Computed values

compound; space group; case; theory; remark; result
Zr2Sb; I4/mmm; (100) surface, 4.1 Å film; HSE06; -; density of electronic states g(E) within roughly 0.2 eV on either side of the Fermi level 0.982 states/eV per atom
cubic Co1 Y2 Zn1(1 1 0) surface; Fm3̄m; d_slab = 12.0 Å; r²SCAN+rVV10; -; vacuum work function 3.42 eV
Heusler NbCo₂Al; Fm3̄m; Ga substitutional on Al, 1 out of 8; r2SCAN; -; "density of electronic states g(E) within roughly 0.4 eV on either side of the Fermi level 0.247 states/eV per atom; near-EF spin polarization 88.69 %; M_tot per cell 16 μB; maximum spin magnetic moment on a single atom 1.190 μB"
Au1 Cu1 Pd2 Sn4; -; (101̄0)-oriented slab, thickness: approx. 11 Å; r2SCAN; -; vacuum work function 4.37 eV
PbTi2O5; Pmmn; neutral O vacancy (2-fold site), 32-atom cell, from the pure elements; MACE-MPA-0 (machine-learned potential); -; ΔEf 5.14 eV
tetragonal Ge1 Si3 V1 W1; P4mm; Sb substitutional on Ge, 1 out of 4; HSE06; -; density of electronic states g(E) within roughly 0.4 eV on either side of the Fermi level 0.248 states/eV per atom
rhombohedral Ba2 Ge1 Ni1; R3m; neutral Ba vacancy (site 2 of 2), 28-atom cell, chemical potentials of the pure elements; PBEsol; -; ΔEf 2.13 eV
tetragonal Al1 Ge2 La1 Ti1; I4̄m2; neutral Ti vacancy, 25-atom cell, chemical potentials of the pure elements; PBEsol; -; ΔEf 1.46 eV
orthorhombic Fe1 Ta1 Ti1; Imma; -; PET-OMat-S (machine-learned potential); -; volume 14.9 A^3/atom
orthorhombic Co1 Fe3 Mn1(1 0 0) surface; Imm2; d_slab = 6.0 Å; PET-OMat-S (machine-learned potential); -; surface energy 2.57 J/m2
hexagonal Mo2 N4 Nb1 Ti1(112̄0) surface; P6̄m2; d_slab = 5.7 Å; r2SCAN; -; "nearest-neighbor distance averaged over all atoms 2.022 Å; film thickness (nucleus to nucleus) 4.261 Å; min. internuclear distance 1.951 Å"
Y4Sb3Bi; Pm-3m; Se substituting for Bi, 1 in 4; r²SCAN+D3(BJ)-ATM; doubtful; energy of substitution -2.03 eV